Calculated properties

r2SCAN+D3(BJ)-ATM gives Sb10Se3 in R-3m a D(E) averaged from about 0.4 eV below to about 0.4 eV above EF of 0.144 states/eV per atom.
HSE06 hybrid DFT predicts that the (100) face of Rh3GeBi2 in Cmc21 (5.8 Å slab) has a D(E) averaged from about 0.2 eV below to about 0.2 eV above EF of 0.504 states/eV per atom.
r2SCAN meta-GGA predicts that the (110) face of ScHfAg4 in P4/mmm (9.9 Å slab) has a workfunction of 4.33 eV.
r2SCAN meta-GGA gives the (110) face of InGaSb2 in Pmn21 (8.7 Å slab) a γ_surf of 0.61 J/m^2.
r2SCAN+D3(BJ)-ATM+SOC predicts that the (001) surface of Sc3Se in Cmcm (16.9 Å film) has a workfunction of 3.17 eV.
vdW-DF2 gives a sheet of HfTeSe4 in P2/m (3 layers) (remark: doubtful) a hole effective mass mh* harmonically averaged over directions of 0.264 m₀.
OFR2 gives AgBGeO4 in I-4 (remark: doubtful) a hole effective mass mh* harmonically averaged over directions of 3.156 m₀.
SOGGA predicts that a neutral arsenic monovacancy (V_As) (site 1 of 2) in Ca8As5S in I-4 (28-atom supercell, referenced to the pure elements) (remark: doubtful: it includes the strain energy of another functional's geometry) has an E_f of 1.33 eV.
HSE06 hybrid DFT predicts that the (010) surface of Y3Sn7 in Cmmm (13.1 Å film) (remark: doubtful: it includes the strain energy of another functional's geometry) has a γ_surf of 1.12 J/m^2.
DD-r2SCANH predicts that iridium incorporated on the hafnium sublattice (Ir_Hf) in hafnium silicate in I41/amd (on 1 of 8 sublattice sites) has a theoretical maximum gap around the Fermi energy of 3.434 eV, a theoretical occupied-unoccupied gap of 3.434 eV, a cell spin magnetic moment of 1 μB and a maximum spin magnetic moment on a single atom of 0.613 μB. As measured, undoped HfSiO4 (amorphous) has a band gap of 6.0 eV.
r2SCAN meta-GGA predicts that the (010) face of GeSi5 in P2/c (10.9-Å-thick slab passivated with hydrogen) (remark: doubtful: the cell's symmetry or starting geometry may have kept it from a lower structure) has an electron affinity χ of 3.69 eV.
HISS predicts that iodine incorporated on the bromine sublattice (I_Br) in BaH2O7Br2 in C2/c (on 1 of 4 sublattice sites) has a theoretical maximum gap around the Fermi energy of 6.668 eV and a theoretical occupied-unoccupied gap of 6.668 eV.
WC gives the (101) face of Rh4Pt5Zn in P4/mmm (5.4 Å slab) a theoretical band-gap energy of 0.00 eV.
OFR2 predicts that copper incorporated on the magnesium sublattice (Cu_Mg) (site 1 of 3) in K2Mg3SiP4 in C2 (on 1 of 9 sublattice sites) (remark: doubtful: it includes the strain energy of another functional's geometry) has a substitutional energy of 1.66 eV.
HSEsol gives the (100) face of dicalcium cuprate in Immm (8.1 Å slab) a D(E) averaged from about 0.2 eV below to about 0.2 eV above EF of 0.200 states/eV per atom.
MS1 predicts that the (11-20) face of BaPdCuSi in R3m (6.3 Å slab) has a D(E) averaged from about 0.2 eV below to about 0.2 eV above EF of 0.502 states/eV per atom.
HSE06 hybrid DFT gives antimony incorporated on the tin sublattice (Sb_Sn) in PdAuSn4 in P4/mmm (on 1 of 16 sublattice sites) (remark: doubtful: it includes the strain energy of another functional's geometry) a substitutional energy of 0.25 eV.
r2SCAN meta-GGA predicts that vanadium incorporated on the niobium sublattice in 1T-niobium diselenide (on 1 of 9 sublattice sites) has a D(E) averaged from about 0.4 eV below to about 0.4 eV above EF of 0.436 states/eV per atom, a DOS spin polarization near EF of -0.30 % and a maximum spin magnetic moment on a single atom of 1.908 μB.
GGA-PBEsol gives the (10-10) face of Sr2CaAg3 in P-3m1 (13.9 Å slab) a workfunction of 2.79 eV.
r2SCAN meta-GGA gives neutral vanadium on the molybdenum site (site 2 of 3) in V3Mo5N8 in P-3m1 (32-atom supercell, referenced to the pure elements) an E_f of -1.37 eV.
PET-MAD-S 1.6 (machine-learned potential) predicts that HfV4W4 in Imm2 has a transverse elastic wave velocity in the polycrystal of 2.272 km s⁻¹ and an elastic-constant Debye temperature TD of 304.8 K.
GGA-PBEsol predicts that the (110) face of MgLa2 in P4/mmm (10.6 Å slab) has a workfunction of 3.14 eV.
MS1 gives the (10-10) face of TaReSi in P-62m (17.8 Å slab) (remark: doubtful: it includes the strain energy of another functional's geometry) a γ_surf of 2.62 J/m^2.
SCAN+rVV10 predicts that the (110) face of Hf3ZrPd2 in P4mm (6.9 Å slab) (remark: doubtful: it includes the strain energy of another functional's geometry) has a γ_surf of 2.12 J/m^2.
PET-MAD-S 1.6 (machine-learned potential) gives V4AgAuS8 in Cm a K0 of 69 GPa.
r2SCAN meta-GGA gives InAl2Ga2Sb5 in Imm2 an E_f of -0.23 eV/atom.
HSE06 hybrid DFT predicts that mercury incorporated on the boron sublattice (Hg_B) in magnesium boron nitride in P4/mmm (on 1 of 8 sublattice sites) (remark: doubtful: a hybrid seldom loses a moment, so this one has probably kept a false state from its start) has a theoretical maximum gap around the Fermi energy of 1.917 eV, a theoretical occupied-unoccupied gap of 0.000 eV, a cell spin magnetic moment of 0.000 μB and a maximum spin magnetic moment on a single atom of 0.000 μB.
rMS-RPBEl gives the (100) face of KMoPO5Cl in P4/nmm (12.9 Å slab) an electron affinity χ of 4.03 eV.
DFT-LDA gives I substituting for Te (site 5 of 7) in MgCd5HgTe7 in P1 (1 in 14) (remark: doubtful: it includes the strain energy of another functional's geometry) a substitutional energy of 0.39 eV.
r2SCAN+rVV10 gives rutile hafnium oxide in P42/mnm a theoretical band-gap energy of 4.51 eV. Measurements on HfO2 (phase not stated) find a band gap of 5.5 eV (approximate).
HSE12s gives a neutral hydrogen interstitial (H_i) in Zr2Ta2WC5 in C2/m (30 atoms per supercell) a D(E) averaged from about 0.4 eV below to about 0.4 eV above EF of 0.214 states/eV per atom.
r2SCAN meta-GGA gives the (001) surface of NbNi4 in Imma (6.1 Å film) a D(E) averaged from about 0.2 eV below to about 0.2 eV above EF of 1.106 states/eV per atom.